Calculated properties

PBE0-D3(BJ)//ωB97X-D3(BJ) predicts that the gas-phase silylation SiH(N(CH3)2)3 + SiH4 → CH3N(CH3)SiH(SiH3)N(CH3)CH3 + HN(CH3)2 (remark: not checked against measurements) has an enthalpy of reaction at 298 K of 68.7 kJ mol⁻¹.
transition-state theory on r2SCAN+rVV10 predicts that the reaction O-H* + MoO2Cl2 → O-MoO2Cl* + HCl at a full inhibitor layer of (dimethylamino)trimethylsilane (bound by SiMe3(NMe2) + H* → SiC3H9* + C2H7N; 2.5 per nm²) on alpha-cristobalite SiO2(101) with 4.9 surface hydroxyls per nm² present as single silanols (1.63 nm² cell, gas at 10 Pa) (remark: not checked against measurements; with estimated vibrations) has an Arrhenius activation energy for reaction from the adsorbed state (400 °C) of 0.84 eV, a log10 A (s⁻¹), reaction from the adsorbed state, 400 °C of 10.6, a log10 of the rate constant from the adsorbed state in s⁻¹ at 400 °C of 4.3, a lg(k_rev/s⁻¹), T = 400 °C of 9.3 and a log10 of the reaction probability at 400 °C of -10.1.
r2SCAN + T-matrix and Boltzmann transport gives a Fe substitutional on Ga in GaInZnO4 (#160) (ordered model, charge +1, 4 unpaired electrons, no free-carrier scattering, 1e20 defects/cm³) (remark: this method missed its lab check on dopants that give free carriers; the defect's scattering is probably a little low; leaves out scattering by the defect's spin or reorientation; the change in the bonds probably reaches beyond the atoms calculated; the real, disordered material conducts heat much less well) an average rate of phonon scattering by defects at 0.5 THz from bond-stiffness changes alone of 0.0038 ns⁻¹, an average rate of phonon scattering by defects at 1 THz from bond-stiffness changes alone of 0.048 ns⁻¹, an average rate of phonon scattering by defects at 1.5 THz from bond-stiffness changes alone of 0.21 ns⁻¹, an average rate of phonon scattering by defects at 2 THz from bond-stiffness changes alone of 0.68 ns⁻¹, an average rate of phonon scattering by defects at 3 THz from bond-stiffness changes alone of 16 ns⁻¹ and an average rate of phonon scattering by defects at 4 THz from bond-stiffness changes alone of 17 ns⁻¹.
DD-PBE0 on HSE06 geometries predicts that a Fe substitutional on Hf in m-HfO2 (charge +2, spin 3, about C1 symmetry, nucleus: Fe with 6 O at 1.80 to 2.21 Å, part of the defect and with the most spin) (remark: transition-metal guests' couplings missed their lab check; a lower, rearranged state exists; the orbital term is left out, and may be large) has an isotropic hyperfine constant a of iron-57 of -9.06 MHz and a ⁵⁷Fe dipolar hyperfine parameter A_dip (A∥ = A_iso + 2A_dip) of 2.26 MHz.
rev-vdW-DF2 gives a 3-layer stack of InSe in AbbA BccB CaaC stacking (sites lettered from the bottom, anions in capitals) (remark: not checked against measurements) a VBM relative to the vacuum level above of -5.707 eV and a vacuum-aligned CBM (top-side vacuum reference) of -4.989 eV.
transition-state theory with Eckart tunneling on PW6B95-D3(BJ)//ωB97X-D3(BJ) gives gas-phase ligand exchange between MoO2Br2 and Al(C2H5)3 to form MoO2(C2H5)Br and Al(C2H5)2Br (remark: not checked against measurements; overstated, as the saddle lies below the reactants) a log₁₀ of the second-order rate constant (cm³ molecule⁻¹ s⁻¹) in the infinite-pressure limit at 100 °C of -10.1, a log₁₀ of the second-order rate constant (cm³ molecule⁻¹ s⁻¹) in the infinite-pressure limit at 200 °C of -11.3, a log₁₀ of the second-order rate constant (cm³ molecule⁻¹ s⁻¹) in the infinite-pressure limit at 300 °C of -12.2 and a log₁₀ of the second-order rate constant (cm³ molecule⁻¹ s⁻¹) in the infinite-pressure limit at 400 °C of -12.8.
rev-vdW-DF2 predicts that MoO3/Mo(111) has a ΔE_ZPE,ads of 0.04 eV, an adsorbate net charge from Bader charge analysis of -1.41 e, an adsorbate-induced work function change, one adsorbate per 1.2 nm² of 0.42 eV and a harmonic ν_max of the adsorbate of 654 cm^-1.
scalar-relativistic r2SCAN predicts that an isolated Li⁰–V⁰ atom pair (lowest electronic state found, spin-unrestricted) has an expectation value of the total spin-squared operator S² at r = 2.2 Å of 6.09.
r2SCAN ΔSCF on r2SCAN+rVV10 geometries predicts that a C atom (in C14H17Ru; bonded to 3 H and C; 4.9 Å above the adsorbate-free surface's top heavy atom) of reacted Ru(EtCp)2 (split into C14H17Ru (on Ir) and H (on Ir)) on bare (111)-oriented iridium surface (coverage 0.98 per nm²) (remark: not checked against measurements; other products may be lower; the hole is probably overscreened in this small cell; a charge-transfer final state, so the main line may lie higher) has a core-level C 1s binding-energy shift (relative to C bonded to 3 H and C in gaseous Ru(EtCp)2, after adding the adsorbate-free surface's work function) of 0.65 eV and a final-state (screening) part of the C 1s shift (relative to C bonded to 3 H and C in gaseous Ru(EtCp)2, after adding the adsorbate-free surface's work function) of -1.31 eV.
harmonic transition-state theory on RPBE//rev-vdW-DF2 predicts that the reaction TiBr4* + Si* → TiBr3* + SiBr* on Si/Ti-terminated C54-TiSi2(131) (axes a < b < c) has a log10 of the site-normalized forward rate constant in s⁻¹ at unit coverages, 200 °C of 1.4, a log10 of the site-normalized forward rate constant in s⁻¹ at unit coverages, 300 °C of 3.4, a log10 of the site-normalized forward rate constant in s⁻¹ at unit coverages, 400 °C of 4.8 and a log10(k_rev/s⁻¹) at 300 °C, per site at unit coverages of 4.5.
DFT (PBEsol) gives Ti at the Σ11 (113)[1-10] symmetric tilt grain boundary of fcc Cu (one solute atom per 0.85 nm²) (remark: only its sign in r2SCAN was checked against measurements) a Rice-Wang ΔW_sep per solute, no solute migration to a better surface site after cleavage (< 0 embrittling) of 0.67 eV.
DD-PBE0 on HSE06 geometries predicts that a vacancy of Al in theta-Al2O3 (C2/m) (charge 0, spin 3/2, on the Al site with 4 O at a mean 1.77 Å, about C2 symmetry, nucleus: O with 3 Al at 1.75 to 1.85 Å, 2.7 Å from the atom with the most spin, mean of 2 alike) (remark: the ground state is unsure) has a ¹⁷O A_iso of -1.68 MHz, a uniaxial hyperfine constant b of the oxygen-17 nucleus (A∥ = a + 2b) of -1.05 MHz, an e²qQ/h for ¹⁷O of 3.72 MHz and a local spin population from Voronoi analysis of 0.017 electrons.
r2SCAN+rVV10 predicts that a t-ZrO2 (001) slab in vacuum (P42/nmc, 6 cation layers) (indexed on a 3.6 × 3.6 × 5.2 Å cell, bare) (remark: this method missed its lab check) has a deviation of the cation interplanar spacing d_1,2 from its bulk value (planes indexed from the surface, averaged over the two film surfaces) of 1.7 %, a deviation of the cation interplanar spacing d_2,3 from its bulk value (planes indexed from the surface, averaged over the two film surfaces) of 0.9 % and a deviation of the cation interplanar spacing d_3,4 from its bulk value (planes indexed from the surface, averaged over the two film surfaces) of 0.6 %.
CCSD(T)//ωB97X-D3(BJ) predicts that the reaction RuClBr3(g) + e⁻ → RuClBr2⁺(g) + Br⁻(g) + e⁻ (remark: not checked against measurements; some of this molecule's thresholds have a large triples correction; a ground state's spin is unsure) has a thermochemical threshold at 0 K of 7.91 eV.
r2SCAN on r2SCAN+rVV10 geometries gives a free-standing (100) film of 6 cation layers cut from polar orthorhombic (Pca21) ZrO2 (polar axis c, 1×2 cell, bare, doped with 1 Si for Zr per 51 Å² cell, dopants in the second cation layer) (remark: the same calculation in r2SCAN+rVV10 missed its lab check; includes the doped film's leaving its phase; includes the doped film's leaving its phase with the dopants in the middle) a Si segregation energy relative to the slab centre (negative if favourable) of 0.011 eV per Si.
LAK predicts that TaNiP (Pnma) (r2SCAN structure, axes b < a < c) has a (ρ₀λ)_a, constant mean free path of 41.6 ×10⁻¹⁶ Ω m², a product of bulk resistivity and electron mean free path for current along b, with constant mean free path of 42.9 ×10⁻¹⁶ Ω m², a ρλ along the c axis at constant λ of 41.7 ×10⁻¹⁶ Ω m² and a constant-mean-free-path ρλ (harmonic mean over the three principal axes) of 42.1 ×10⁻¹⁶ Ω m².
HISS gives a Ge vacancy near the interface of SiO2 on Si0.75Ge0.25(001) strained to Si (2.1 Å into the Si0.75Ge0.25 from interface 1, at a site bonded to 1 Ge + 3 Si) (remark: one site in one model; one charge is only metastable; not converged with the cell's size; the same calculation in HSE06 missed its lab check) a thermodynamic charge transition level ε(+2/+1) referenced to the Si0.75Ge0.25 valence band maximum of -0.32 eV.
r2SCAN meta-GGA predicts that O_i migration in 4H-SiC (path: the lowest for long-range travel within one plane, charge 0) (remark: not checked against measurements) has a diffusion energy barrier of 2.88 eV.
B2GP-PLYP-D3(BJ)//ωB97X-D3(BJ) gives the reaction MoOI2(g) + e⁻ → MoI2⁺(g) + O⁻(g) + e⁻ (remark: not checked against measurements) a thermochemical threshold at 0 K of 13.43 eV.
ωB97M-V//ωB97X-D3(BJ) gives the gas-phase dissociation AsH(SiH3)⁺ (rearranged) → AsH + SiH3⁺ (remark: not checked against measurements) a 0 K dissociation energy of 2.56 eV.
ωB97M-V//r2SCAN+rVV10 predicts that HCl adsorbed on GaN(0001), with H on three in four of the top Ga atoms (coverage 0.95 per nm², intact) (remark: not checked against measurements; the slab has an unscreened polarization field; at best metastable, as a reacted form is lower in r2SCAN+rVV10) has an adsorption energy (negative if bound) of -0.12 eV.
dielectric-dependent range-separated hybrid r2SCAN predicts that an adatom of Pd on free-standing monolayer 2H-MoS2 (remark: such values missed their lab check) has an ε(0/+) − E_v of 0.24 eV, an E_c − ε(0/+) of 2.51 eV and a (+1/0) charge transition level relative to the vacuum level of -6.42 eV.
ωB97M-V/SMD//B3LYP-D4 predicts that Si–O bond cleavage in Si(OH)3-OSiF3 (a cluster model of SiO2) by OH⁻ in aqueous solution (3 further explicit waters, etchant at 1 mol/L, associative path) (remark: this method missed its lab check) has an effective activation Gibbs energy at 25 °C (maximum rise above the lowest preceding minimum, reactants included) of 52.3 kJ mol⁻¹, a log10(k_Eyring/s⁻¹) per bond at 25 °C with 1 mol/L etchant of 3.6 and a log10 of the dilute-limit bimolecular TST rate constant per bond in M⁻¹ s⁻¹ at 25 °C of 8.2.
rev-vdW-DF2 predicts that Al(CH3CH(CH2)CH3)2Cp adsorbed on Al-terminated Al3Ti(110) (remark: this method missed its lab check on binding energies) has a harmonic Gibbs free energy of adsorption at 10 Pa and 200 °C of 0.58 eV, a harmonic Gibbs free energy of adsorption at 10 Pa and 300 °C of 0.87 eV and a harmonic Gibbs free energy of adsorption at 10 Pa and 400 °C of 1.16 eV.